We ran r²SCAN on magnesium fluoride (MgF2) (space group P42/mnm) (rutile-type, tension parallel to [110] (other stress components fully relaxed)) (remark: past the first instability in r2SCAN) and found that its lowest phonon frequency at 10% tensile strain (small-supercell wavevectors, translational modes excluded, negative if imaginary) is -2.19 THz and its lowest phonon frequency at 12.5% tensile strain (small-supercell wavevectors, translational modes excluded, negative if imaginary) is -4.88 THz.
When ZrC (space group Fm-3m) (in tension along [110], other stresses relaxed) is calculated with r²SCAN (remark: past the first instability in r2SCAN), the lowest phonon frequency at 15% tensile strain (small-supercell wavevectors, translational modes excluded, negative if imaginary) is -1.06 THz, the lowest phonon frequency at 17.5% tensile strain (small-supercell wavevectors, translational modes excluded, negative if imaginary) is -3.79 THz, the lowest phonon frequency at 20% tensile strain (small-supercell wavevectors, translational modes excluded, negative if imaginary) is -6.40 THz, the lowest phonon frequency at 22.5% tensile strain (small-supercell wavevectors, translational modes excluded, negative if imaginary) is -7.88 THz and the lowest phonon frequency at 25% tensile strain (small-supercell wavevectors, translational modes excluded, negative if imaginary) is -8.99 THz.
When Nb (space group Im-3m) (in shear on (110) along [001], other stresses relaxed) is calculated with r²SCAN (remark: the structure may change to another form before the highest stress; past the first instability in r2SCAN), the frequency of the softest non-translational phonon mode in a small supercell under 35% shear strain (negative values denote imaginary modes) is -1.16 THz.
We ran r2SCAN+rVV10 on SnS2 (space group P-3m1) (1T polytype, in shear on (0001) along [1-100], other stresses relaxed) (remark: the indices depend on the axes' setting, which may be turned 180° about c from the usual one) and found that its frequency of the softest non-translational phonon mode in a small supercell under 7% shear strain (negative values denote imaginary modes) is 1.66 THz.
When niobium carbide (NbC) (space group Fm-3m) ([100] tensile deformation with full transverse and shear relaxation) is calculated with r²SCAN, the lowest phonon frequency at 5% tensile strain (small-supercell wavevectors, translational modes excluded, negative if imaginary) is 0.80 THz.
We ran r²SCAN on magnesium aluminum oxide (MgAl2O4) (space group Fd-3m) (spinel lattice, stretched along [110], with transverse and shear stresses relaxed) and found that its lowest phonon frequency at 10% tensile strain (small-supercell wavevectors, translational modes excluded, negative if imaginary) is 5.76 THz and its lowest phonon frequency at 15% tensile strain (small-supercell wavevectors, translational modes excluded, negative if imaginary) is 2.26 THz.
When strontium fluoride (SrF2) (space group Fm-3m) (fluorite structure, (111)[11-2] shear, other stress components relaxed) is calculated with r²SCAN (remark: past the first instability in r2SCAN), the frequency of the softest non-translational phonon mode in a small supercell under 24.5% shear strain (negative values denote imaginary modes) is -1.28 THz, the frequency of the softest non-translational phonon mode in a small supercell under 28% shear strain (negative values denote imaginary modes) is -2.73 THz and the frequency of the softest non-translational phonon mode in a small supercell under 31.5% shear strain (negative values denote imaginary modes) is -3.33 THz.
When Al3Sc (space group Pm-3m) (L12 structure, in uniaxial strain normal to (100), lateral lattice held) is calculated with r²SCAN (remark: past the first instability in r2SCAN), the lowest phonon frequency at 15% tensile strain (small-supercell wavevectors, translational modes excluded, negative if imaginary) is -2.03 THz and the lowest phonon frequency at 24% tensile strain (small-supercell wavevectors, translational modes excluded, negative if imaginary) is -4.66 THz.
We ran r²SCAN on niobium silicide (NbSi2) (space group P6222) (C40 crystal, stretched in the [0001] direction, cell otherwise free to relax) and found that its lowest phonon frequency at 10% tensile strain (small-supercell wavevectors, translational modes excluded, negative if imaginary) is 3.65 THz and its lowest phonon frequency at 15% tensile strain (small-supercell wavevectors, translational modes excluded, negative if imaginary) is 0.50 THz.